When C4H6Cl2N2OV in P-1, triclinic is calculated with r2SCAN+rVV10, the other spins edge below the valence band top is 1.56 eV and the other spins edge above the conduction band bottom is 0.10 eV.
We ran DFT (r2SCAN) on F6Na2Re in P42/mnm, tetragonal and found that its other spins edge below the valence band top is 3.74 eV and its other spins edge above the conduction band bottom is 1.51 eV.
When F6RaW in C2/m, monoclinic is calculated with r2SCAN+U, the other spins edge below the valence band top is 3.23 eV and the other spins edge above the conduction band bottom is 1.00 eV.
We ran r2SCAN+U on Er2Co(SO4)2(TeO3)2 in P-1 and found that its other spins edge below the valence band top is 0.03 eV and its other spins edge above the conduction band bottom is 0.38 eV.
When Cl4NaV in C2/c, monoclinic is calculated with r2SCAN+U+rVV10, the other spins edge below the valence band top is 0.81 eV and the other spins edge above the conduction band bottom is 1.20 eV.
When C10H14MnN4O8 in P-1, triclinic is calculated with r2SCAN+rVV10, the other spins edge below the valence band top is 2.55 eV and the other spins edge above the conduction band bottom is 0.06 eV.
When CaO6RhTe in P312, trigonal is calculated with DFT (r2SCAN), the other spins edge below the valence band top is 0.25 eV and the other spins edge above the conduction band bottom is 2.12 eV.
When C17H14ClCuN5O2 in P-1, triclinic is calculated with r2SCAN+rVV10, the other spins edge below the valence band top is 0.08 eV and the other spins edge above the conduction band bottom is 0.78 eV.
When C10H14B2Cl4CuN2O4 in P-1, triclinic is calculated with r2SCAN+rVV10, the other spins edge below the valence band top is 0.01 eV and the other spins edge above the conduction band bottom is 0.82 eV.
We ran DFT (r2SCAN) on Na3PuS8Sc3 in R-3m, rhombohedral and found that its other spins edge below the valence band top is 0.55 eV and its other spins edge above the conduction band bottom is 1.06 eV.
When CeCsO12P4 in P21, monoclinic is calculated with r2SCAN+U, the other spins edge below the valence band top is 2.93 eV and the other spins edge above the conduction band bottom is 0.86 eV.
We ran r2SCAN+U on Na2Ni(SO4)2·4H2O in P21/c and found that its other spins edge below the valence band top is 0.07 eV and its other spins edge above the conduction band bottom is 0.94 eV.
When C6H16Cl2CuN8O2S2 in P21/c, monoclinic is calculated with r2SCAN+rVV10, the other spins edge below the valence band top is 0.00 eV and the other spins edge above the conduction band bottom is 2.81 eV.
We ran r2SCAN+U on PbCo2(HPO4)(PO4)(OH)·H2O in P21/m, monoclinic and found that its other spins edge below the valence band top is 0.00 eV and its other spins edge above the conduction band bottom is 0.18 eV.
When AmCdO7SbTi in Imma, orthorhombic is calculated with DFT (r2SCAN), the other spins edge below the valence band top is 2.59 eV and the other spins edge above the conduction band bottom is 0.27 eV.
We ran r2SCAN+rVV10 on Rb3GdBr6 in C2 and found that its other spins edge below the valence band top is 0.00 eV and its other spins edge above the conduction band bottom is 1.10 eV.
We ran r2SCAN+U on CrO4Sr2 in Pnma, orthorhombic and found that its other spins edge below the valence band top is 2.14 eV and its other spins edge above the conduction band bottom is 0.61 eV.
When CrCu2Mn3O24P6 in P1, triclinic is calculated with r2SCAN+U, the other spins edge below the valence band top is 0.14 eV and the other spins edge above the conduction band bottom is 0.40 eV.
We ran r2SCAN+U on Co2FeO6Sn in R3, rhombohedral and found that its other spins edge below the valence band top is 0.10 eV and its other spins edge above the conduction band bottom is 0.44 eV.
When Al6B8EuO24Y in C2, monoclinic is calculated with DFT (r2SCAN), the other spins edge below the valence band top is 0.04 eV and the other spins edge above the conduction band bottom is 3.89 eV.
We ran r2SCAN+U on ZnMnF6 in R-3 and found that its other spins edge below the valence band top is 0.08 eV and its other spins edge above the conduction band bottom is 0.97 eV.
We ran r2SCAN+U+rVV10 on Cl8CrCsGe2 in P-3, trigonal and found that its other spins edge below the valence band top is 0.14 eV and its other spins edge above the conduction band bottom is 0.96 eV.
We ran r2SCAN+U on Li4FeTeO6 in C2 and found that its other spins edge below the valence band top is 0.96 eV and its other spins edge above the conduction band bottom is 0.11 eV.
When KCdNpBr6 in P-31c is calculated with r2SCAN+U, the other spins edge below the valence band top is 1.46 eV and the other spins edge above the conduction band bottom is 0.11 eV.
We ran r2SCAN+U on Cr3LiMn2O8 in R3m, rhombohedral and found that its other spins edge below the valence band top is 0.28 eV and its other spins edge above the conduction band bottom is 0.93 eV.
We ran r2SCAN+U on CsK2NpO4 in C2/m, monoclinic and found that its other spins edge below the valence band top is 1.22 eV and its other spins edge above the conduction band bottom is 0.29 eV.
When Gd2Cu(SeO3)4 in P21/c is calculated with r2SCAN+U, the other spins edge below the valence band top is 0.09 eV and the other spins edge above the conduction band bottom is 1.76 eV.
When O6SbScV in C2/c, monoclinic is calculated with r2SCAN+U, the other spins edge below the valence band top is 1.08 eV and the other spins edge above the conduction band bottom is 0.66 eV.
When BiMn3O8 in P4332, cubic is calculated with r2SCAN+U, the other spins edge below the valence band top is 0.18 eV and the other spins edge above the conduction band bottom is 1.76 eV.
We ran r2SCAN+rVV10 on C6H20CuN4O6 in P-1, triclinic and found that its other spins edge below the valence band top is 0.47 eV and its other spins edge above the conduction band bottom is 1.04 eV.
We ran DFT (r2SCAN) on Na2S4SrU in I-4m2, tetragonal and found that its other spins edge below the valence band top is 1.56 eV and its other spins edge above the conduction band bottom is 1.03 eV.
When CeLa3O6 in R-3, rhombohedral is calculated with r2SCAN+U, the other spins edge below the valence band top is 3.26 eV and the other spins edge above the conduction band bottom is 0.04 eV.